DFT results

Compound	Space group	System	Functional	Remark	Result
Si	Fd-3m	Co interstitial at the Lomer dislocation, Burgers vector 1/2⟨110⟩, line along ⟨110⟩, glide plane (001), core structure: 5/7 ring, one defect per 15.4 Å of line	DFT-r2SCAN	this method missed its lab check; the crystal between the cell's cores is strongly sheared	binding energy to the dislocation in charge state +1 (positive = attractive) 0.30 eV; binding energy to the dislocation in charge state 0 (positive = attractive) 0.58 eV
SiC	P63mc	titanium on the silicon sublattice at the Si core of a basal 90° Shockley partial, 4H polytype, Burgers vector 1/3⟨1-100⟩, line along ⟨11-20⟩, glide plane (0001), core structure: glide set, with the double-period reconstruction, one defect per 12.3 Å of line	HSE06 on r2SCAN geometries	the same calculation in r2SCAN missed its lab check in Si	binding energy to the dislocation (positive = attractive) at a Fermi level 0.6 eV above the VBM 1.31 eV; binding energy to the dislocation (positive = attractive) at a Fermi level 2.91 eV above the VBM 1.38 eV
GaAs	F-43m	Zn on Ga's site at the Ga core of the 90° Shockley partial, Burgers vector 1/6⟨112⟩, line along ⟨110⟩, glide plane (111), core structure: glide set, with the double-period reconstruction, one defect per 16.0 Å of line	HSE06 on r2SCAN geometries	the same calculation in r2SCAN missed its lab check in Si; includes the potential of a charged line, which depends on the cell	binding energy to the dislocation (positive = attractive) at a Fermi level 0.45 eV above the VBM 0.73 eV; binding energy to the dislocation (positive = attractive) at a Fermi level 1.19 eV above the VBM -0.03 eV